Computed values

Compound & Space group & Method & Remark & Mixing energy relative to Li₃Sb and Li₃As in the Fm3̄m structure [meV per atom] \\
\hline
Li₉Sb₂As & Immm & HSE & doubtful: it includes the strain energy of another functional's geometry & 5.247 \\